Calculated properties

According to HSE06 on r2SCAN geometries, gold on the gallium site at the undissociated screw dislocation in gallium arsenide (GaAs) (space group F-43m) (Burgers vector 1/2⟨110⟩, line along ⟨110⟩, core structure: glide set, reconstructed with a double period, one defect per 16.0 Å of line) (remark: not checked against measurements) has a most stable charge state (at the core, Fermi level at mid-gap) of 0.00 e, a most stable charge state (in the bulk, Fermi level at mid-gap) of -1 e, a transition level above the bulk valence band (+2/0, at the core) of 0.26 eV, a transition level above the bulk valence band (0/-1, at the core) of 0.70 eV, a transition level above the bulk valence band (-1/-2, at the core) of 1.11 eV and a transition level above the bulk valence band (+1/0, in the bulk) of 0.02 eV.